Q: What does r2SCAN give for GaTa4Si (#124)?
A: The minimum matching area on AlN(0001) within 2% lattice mismatch is 100 Å² and the lattice mismatch strain with the AlN(0001) substrate at the best simple match is 5.9 %.

Task: estimate the r2SCAN result for WTi (#65).
Answer: minimum matching area on AlN(0001) within 2% lattice mismatch 42 Å² and lattice mismatch strain with the AlN(0001) substrate at the best simple match 15.3 %